Simulation summary

MnPdP (space group P31m), neutral phosphorus vacancy (9-fold site), 27-atom cell
functional: GGA-PBEsol
DOS within ~0.4 eV of EF: 0.688 states/eV per atom
DOS spin polarization near EF: -26.04 %
net spin magnetization integrated over the cell: 21.65 Bohr magnetons
largest local magnetic moment (spin contribution): 2.459 Bohr magnetons

Cr₂ZnC (space group R3̄m)
functional: PBEsol+DMFT
maximum long-time d-shell magnetic moment in the paramagnetic phase: 0.450 Bohr magnetons
maximum instantaneous local moment of a d shell: 1.989 Bohr magnetons
QP mass enhancement: 1.427

SrIrSi (space group P2₁3), substitutional arsenic impurity at the silicon site, 1 in 8
functional: GGA-PBEsol
substitution energy: -0.3 eV

(001)-oriented SrLa₂SnO₆ surface (space group P2₁/c), 9.0 Å film
functional: r²SCAN
EA: 2.7 eV

(100)-oriented Sc₄SiPS₂ surface (space group I4̄m2), 5.2 Å film
functional: HSE
workfunction: 3.4 eV

(001)-oriented CoPt₂ surface (space group Cmcm), 7.6 Å film
functional: MEAM (force field)
E_surf: 2.3 J/m^2

ZrTi2PdO (space group I4/mcm), neutral Zr-on-Pd antisite, 30-atom cell, from the pure elements
functional: r²SCAN
ΔEf: 2.4 eV

ScVB₄ (space group P6/mmm)
functional: r²SCAN
cell parameter a: 3.030 angstrom
unit cell dimension c: 6.616 angstrom
mass density: 4.392 g/cm^3
⟨dNN⟩: 1.970 angstrom
shortest interatomic distance: 1.750 angstrom